[binary-encounter-Bethe (BEB) theory on G0W0 levels//ωB97X-D3(BJ)] gaseous TiCl4(thf), name: tetrachloro(tetrahydrofuran)titanium (remark: not checked against measurements): total electron impact ionisation cross-section at 100 eV = 28.7 Å², total electron impact ionisation cross-section at 200 eV = 22.7 Å², total electron impact ionisation cross-section at 500 eV = 13.2 Å², total electron impact ionisation cross-section at 1000 eV = 8.00 Å²
[binary-encounter-Bethe (BEB) theory on Hartree-Fock orbitals with an ωB97M-V threshold] gaseous NbF5(OMe2), name: (dimethyl ether)pentafluoroniobium (remark: not checked against measurements): total electron impact ionisation cross-section at 100 eV = 14.0 Å², total electron impact ionisation cross-section at 200 eV = 12.7 Å², total electron impact ionisation cross-section at 500 eV = 8.32 Å², total electron impact ionisation cross-section at 1000 eV = 5.27 Å²
[binary-encounter-Bethe (BEB) theory on G0W0 levels//ωB97X-D3(BJ)] gaseous RuOCl4, name: tetrachlorooxoruthenium (remark: not checked against measurements): total electron impact ionisation cross-section at 100 eV = 19.2 Å², total electron impact ionisation cross-section at 200 eV = 15.2 Å², total electron impact ionisation cross-section at 500 eV = 8.93 Å², total electron impact ionisation cross-section at 1000 eV = 5.41 Å²
[binary-encounter-Bethe (BEB) theory on G0W0 levels//ωB97X-D3(BJ)] gaseous InCl3(CO), name: carbonyltrichloroindium (remark: not checked against measurements): total electron impact ionisation cross-section at 100 eV = 16.1 Å², total electron impact ionisation cross-section at 200 eV = 13.0 Å², total electron impact ionisation cross-section at 500 eV = 7.79 Å², total electron impact ionisation cross-section at 1000 eV = 4.78 Å²
[binary-encounter-Bethe (BEB) theory on G0W0 levels//ωB97X-D3(BJ)] gaseous SiF4(py), name: tetrafluoro(pyridine)silicon (remark: not checked against measurements): total electron impact ionisation cross-section at 100 eV = 18.8 Å², total electron impact ionisation cross-section at 200 eV = 16.2 Å², total electron impact ionisation cross-section at 500 eV = 10.1 Å², total electron impact ionisation cross-section at 1000 eV = 6.29 Å²
[binary-encounter-Bethe (BEB) theory on G0W0 levels//ωB97X-D3(BJ)] gaseous CuBr2, name: copper dibromide (remark: not checked against measurements): total electron impact ionisation cross-section at 100 eV = 10.8 Å², total electron impact ionisation cross-section at 200 eV = 8.90 Å², total electron impact ionisation cross-section at 500 eV = 5.56 Å², total electron impact ionisation cross-section at 1000 eV = 3.50 Å²
[binary-encounter-Bethe (BEB) theory on G0W0 levels//ωB97X-D3(BJ)] gaseous CCl3Br, name: bromotrichloromethane (remark: not checked against measurements): total electron impact ionisation cross-section at 100 eV = 15.2 Å², total electron impact ionisation cross-section at 200 eV = 11.7 Å², total electron impact ionisation cross-section at 500 eV = 6.64 Å², total electron impact ionisation cross-section at 1000 eV = 3.97 Å²
[binary-encounter-Bethe (BEB) theory on G0W0 levels//ωB97X-D3(BJ)] gaseous BCl3(thf), name: trichloro(tetrahydrofuran)boron (remark: not checked against measurements): total electron impact ionisation cross-section at 100 eV = 23.6 Å², total electron impact ionisation cross-section at 200 eV = 18.6 Å², total electron impact ionisation cross-section at 500 eV = 10.8 Å², total electron impact ionisation cross-section at 1000 eV = 6.51 Å²
[binary-encounter-Bethe (BEB) theory on G0W0 levels//ωB97X-D3(BJ)] gaseous NbF4(NHMe), name: tetrafluoro(methylamido)niobium (remark: not checked against measurements): total electron impact ionisation cross-section at 100 eV = 13.8 Å², total electron impact ionisation cross-section at 200 eV = 12.2 Å², total electron impact ionisation cross-section at 500 eV = 7.78 Å², total electron impact ionisation cross-section at 1000 eV = 4.89 Å²
[binary-encounter-Bethe (BEB) theory on G0W0 levels//ωB97X-D3(BJ)] gaseous Sn(OMe)4, name: tetramethoxotin (remark: not checked against measurements): total electron impact ionisation cross-section at 100 eV = 22.3 Å², total electron impact ionisation cross-section at 200 eV = 18.3 Å², total electron impact ionisation cross-section at 500 eV = 11.0 Å², total electron impact ionisation cross-section at 1000 eV = 6.70 Å²
[binary-encounter-Bethe (BEB) theory on G0W0 levels//ωB97X-D3(BJ)] gaseous MgCl(NCO), name: chloro(isocyanato)magnesium (remark: not checked against measurements): total electron impact ionisation cross-section at 100 eV = 10.3 Å², total electron impact ionisation cross-section at 200 eV = 8.18 Å², total electron impact ionisation cross-section at 500 eV = 4.83 Å², total electron impact ionisation cross-section at 1000 eV = 2.93 Å²
[binary-encounter-Bethe (BEB) theory on G0W0 levels//ωB97X-D3(BJ)] gaseous ScCl3(OH2), name: aquatrichloroscandium (remark: not checked against measurements): total electron impact ionisation cross-section at 100 eV = 15.8 Å², total electron impact ionisation cross-section at 200 eV = 12.3 Å², total electron impact ionisation cross-section at 500 eV = 7.17 Å², total electron impact ionisation cross-section at 1000 eV = 4.33 Å²